fcc Cu symmetric tilt Σ5 (310)/[001] GB with Sc solute, most stable site, one solute atom per 0.81 nm²; DFT-r2SCAN; shortest Sc-Cu distance from the solute: 2.72 Å; Bader charge of the Sc solute: 1.63 e; Voronoi volume of the Sc solute: 15.3 Å³